DFT results

Calculations on a Cl atom (bonded to Sn; one of 4 alike) of gaseous tin tetrachloride (SnCl4) (isolated molecular species) with r²SCAN+rVV10 yield an internuclear distance of the chlorine-tin bond of 2.30 Å.

Calculations on a Te_O center in monoclinic Ga2O3 (O site type: 4 × Ga at mean 2.01 Å, spin polarization 0 μB at q = +6 and 1 μB at q = +5, metastable minimum used for q = +5) with HSE06 (remark: it has rearranged away from the named sites; the same atoms are lower as another defect; one charge is never the lowest (negative U); an unsure charge correction; such values missed their lab check) yield a structural relaxation energy of the q = +6 state from the atomic positions of the q = +5 state of 1.90 eV.